* wurtzite zinc oxide, (Li_{Zn}–Na_{Zn}) defect complex, charge -1, spin 1/2, about C1 symmetry, nucleus: Zn with 4 O at 1.94 to 2.01 Å, 2.01 Å from the atom with the most spin: HSE quadrupole coupling constant of ⁶⁷Zn 15.3 MHz, EFG asymmetry parameter η 0.38, local spin population from Voronoi analysis 0.007 electrons, integrated s spin density inside the atomic PAW sphere -0.004 electrons, PAW-sphere p spin population of the atom -0.007 electrons, N_d↑ − N_d↓ in the atom's PAW sphere 0.018 electrons